DFT results

| Compound | Symmetry | Case | Method | Mean outward NN displacement Δr around the defect [Å] | Maximum atomic displacement in the host lattice [Å] |
|---|---|---|---|---|---|
| MoN7W6 | Cm, No. 8 | v_N (q = 0) (site 5 of 7), calculated in a cell of 42 atoms | PBE | -0.038 | 0.111 |
| InBAl2Sb4 | Pmm2 | neutral Sb-on-Al antisite, 32-atom cell | PBEsol | 0.255 | 0.658 |
| C6Hf2NbTa3 | Pm, No. 6 | v_Hf (q = 0) (site 2 of 2), calculated in a cell of 24 atoms | r2SCAN | 0.067 | 0.102 |
| Sb6SeTe8 | P1 | neutral Te vacancy (site 5 of 8), 30-atom cell | PBE+D3(BJ) | -0.173 | 0.377 |